Simulation summary

Within BEEF-vdW on rev-vdW-DF2 geometries, an ordered monolayer of the sulfonic acid C10H5F17O3S (R-SO3H → RSO3* + H*, R = 1H,1H,2H,2H-perfluorodecyl, H* on a surface anion) on bare α-Al2O3(0001) (3.41 molecules per nm², 2 per cell) (remark: this kind of calculation missed its lab check; such changes were mostly too negative) is found to have a ΔWF upon coating (vacuum-level offset, band bending not included) of 1.01 eV.

Within r2SCAN+rVV10 on rev-vdW-DF2 geometries, an ordered monolayer of the thiol C2H6S (R-SH → RS* + ½ H2, R = ethyl) on clean Ru(0001) single-crystal surface (1-molecule cell, 3.97 molecules/nm²) (remark: this kind of calculation missed its lab check; such changes were mostly too negative) is found to have a work function shift ΔΦ on coating of -2.28 eV.

Within BEEF-vdW on rev-vdW-DF2 geometries, an ordered monolayer of the phosphonic acid C18H39O3P (R-PO(OH)2 → RPO3* + H2, R = octadecyl) on bare W(110) (4.72 molecules per nm², 1 per cell) (remark: this kind of calculation missed its lab check; such changes were mostly too negative) is found to have a work function shift ΔΦ on coating of -1.58 eV.

Within optB88-vdW on rev-vdW-DF2 geometries, an ordered monolayer of the aminosilane C16H34F3NSi (O-H* + R-SiMe2(NMe2) → O-SiMe2R* + HNMe2, R = 12,12,12-trifluorododecyl) on SiO₂(101) (α-cristobalite, 4.9 single Si-OH/nm²) (2-molecule cell, 2.45 molecules/nm²) (remark: this kind of calculation missed its lab check; such changes were mostly too negative) is found to have a ΔWF upon coating (vacuum-level offset, band bending not included) of -0.47 eV.

An ordered monolayer of the carboxylic acid C12H24O2 (R-COOH → RCOO* + H*, R = undecyl, H* on a surface anion) on pristine (111) face of Cu₂O (3-molecule cell, 4.84 molecules/nm²) was studied in BEEF-vdW on rev-vdW-DF2 geometries (remark: this kind of calculation missed its lab check; such changes were mostly too negative; a non-stoichiometric surface may be more stable; not every molecule is bonded to the surface; protons moved, so the layer isn't quite the equation's product; includes a rearrangement of the surface), where its ΔWF upon coating (vacuum-level offset, band bending not included) equals -1.33 eV.

An ordered monolayer of the phosphonic acid C11H25O3P (R-PO(OH)2 → RPO3H* + H*, R = undecyl, H* on a surface anion) on bare (001) surface of the monoclinic polymorph of HfO₂ (2-molecule cell, 2.53 molecules/nm²) was studied in r2SCAN+rVV10 on rev-vdW-DF2 geometries (remark: this kind of calculation missed its lab check; such changes were mostly too negative; protons moved, so the layer isn't quite the equation's product; includes a rearrangement of the surface), where its ΔWF upon coating (vacuum-level offset, band bending not included) equals -1.99 eV.

An ordered monolayer of the amine C4H11N (R-NH2 → RNH2*, R = butyl) on clean Cu(100) single-crystal surface (1-molecule cell, 3.94 molecules/nm²) was studied in optB88-vdW on rev-vdW-DF2 geometries (remark: this kind of calculation missed its lab check; such changes were mostly too negative; noisy by about 0.05 eV), where its work function shift ΔΦ on coating equals -2.36 eV.

An ordered monolayer of the phosphonic acid C18H39O3P (R-PO(OH)2 → RPO3H* + H*, R = octadecyl, H* on a surface anion) on bare (1̄11) surface of the monoclinic polymorph of ZrO₂ (1-molecule cell, 2.25 molecules/nm²) was studied in optB88-vdW on rev-vdW-DF2 geometries (remark: this kind of calculation missed its lab check; such changes were mostly too negative; protons moved, so the layer isn't quite the equation's product), where its ΔWF upon coating (vacuum-level offset, band bending not included) equals -1.06 eV.

Within r2SCAN+rVV10 on rev-vdW-DF2 geometries, an ordered monolayer of the thiol C4H10S (R-SH → RS* + ½ H2, R = butyl) on clean Ag(111) single-crystal surface (2-molecule cell, 3.97 molecules/nm²) (remark: this kind of calculation missed its lab check; without the metal adatoms that real thiolates bind; such changes were mostly too negative) is found to have a work function shift ΔΦ on coating of -0.50 eV.

An ordered monolayer of the amine C8H19N (R-NH2 → RNH2*, R = octyl) on pristine (100) face of TiN (1-molecule cell, 3.74 molecules/nm²) was studied in BEEF-vdW on rev-vdW-DF2 geometries (remark: this kind of calculation missed its lab check; such changes were mostly too negative), where its work function shift ΔΦ on coating equals -1.17 eV.

Within BEEF-vdW on rev-vdW-DF2 geometries, an ordered monolayer of the phosphonic acid C8H19O3P (R-PO(OH)2 → RPO3* + H2, R = octyl) on clean Au(111) single-crystal surface (1-molecule cell, 3.43 molecules/nm²) (remark: this kind of calculation missed its lab check; such changes were mostly too negative; without the herringbone reconstruction) is found to have a work function shift ΔΦ on coating of 0.23 eV.

Within BEEF-vdW on rev-vdW-DF2 geometries, an ordered monolayer of the phosphonic acid C6H7O3P (R-PO(OH)2 → RPO3* + H2, R = phenyl) on clean Mo(110) single-crystal surface (1-molecule cell, 3.58 molecules/nm²) (remark: this kind of calculation missed its lab check; such changes were mostly too negative) is found to have a work function shift ΔΦ on coating of -1.82 eV.

Within r2SCAN+rVV10 on rev-vdW-DF2 geometries, an ordered monolayer of the thiol C4H10S (R-SH → RS* + ½ H2, R = butyl) on clean Ta(110) single-crystal surface (1-molecule cell, 4.35 molecules/nm²) (remark: this kind of calculation missed its lab check; such changes were mostly too negative) is found to have a work function shift ΔΦ on coating of -2.60 eV.

Within optB88-vdW on rev-vdW-DF2 geometries, an ordered monolayer of the thiol C12H26S (R-SH → RS* + ½ H2, R = dodecyl) on clean Ir(111) single-crystal surface (2-molecule cell, 4.49 molecules/nm²) (remark: this kind of calculation missed its lab check; such changes were mostly too negative; noisy by about 0.05 eV) is found to have a work function shift ΔΦ on coating of -2.07 eV.

Within rev-vdW-DF2, an ordered monolayer of the alcohol C8H18O (R-OH → RO* + H*, R = octyl, H* on a surface anion) on bare (101)-oriented anatase TiO₂ substrate (1-molecule cell, 2.58 molecules/nm²) (remark: this kind of calculation missed its lab check; such changes were mostly too negative; protons moved, so the layer isn't quite the equation's product) is found to have a ΔWF upon coating (vacuum-level offset, band bending not included) of -1.34 eV.

Within rev-vdW-DF2, an ordered monolayer of the carboxylic acid C12H24O2 (R-COOH → RCOO* + H*, R = undecyl, H* on a surface anion) on bare (001) surface of the monoclinic polymorph of WO₃ (2-molecule cell, 3.69 molecules/nm²) (remark: this kind of calculation missed its lab check; such changes were mostly too negative; protons moved, so the layer isn't quite the equation's product) is found to have a ΔWF upon coating (vacuum-level offset, band bending not included) of -1.97 eV.